RPBE gives lithium tantalate (space group R3c) (LiNbO3-type, uniaxial tension along [2-1-13], other stress components relaxed) (remark: not checked against measurements) an engineering tensile strain at peak stress of 6.2 %.